crystal & symmetry & case & theory & remark & result \\
\hline
CrRu2Rh6 & C2/m & +1.2% biaxial strain in the (001) plane & DFT-PBEsol & - & cell volume per atom 13.5 Å3/atom \\
Ba2La2O5 & P2_1/c & - & DFT-r2SCAN & doubtful & mh* (harmonic average over directions) 3.990 m₀ \\